First-principles data

According to r²SCAN with semicore states, an O atom (bonded to 3 In at 2.02 to 2.21 Å) in non-crystalline InGaZnO4 (quenched sample no. 4, free of defects) (remark: such values missed their lab check; a learned potential made the glass) has a ¹⁷O quadrupole coupling constant (C_Q) of 5.35 MHz.